Calculated properties

MgO2Zn (No. 156), neutral He_{i}, 36 atoms per supercell, pure elements as reference by DFT-r2SCAN => defect formation enthalpy ΔHf 1.08 eV